Calculated properties

With TASK, we obtain for an O vacancy with added 2 H near the interface of amorphous HfO2 on amorphous In3GaZn2O8 (6.4 Å into the amorphous In3GaZn2O8 from interface 1) (remark: one site in one model; the glass itself may hold the carrier; the passivant doesn't stay bonded at the defect; the same calculation in HSE06 missed its lab check) a transition level above valence band of amorphous In3GaZn2O8 (+4/+2) of 1.47 eV.
Calculations on missing O atom with N added, near the boundary of amorphous Al₂O₃ on amorphous In₃GaZn₂O₈ (0.4 Å deep in a-Al₂O₃, measured from interface 1) with DFT (r2SCAN) (remark: one site in one model; the same calculation in HSE06 missed its lab check) yield a transition level above valence band of amorphous In3GaZn2O8 (+2/+1) of 0.59 eV and a transition level above valence band of amorphous In3GaZn2O8 (+1/-1) of 0.64 eV.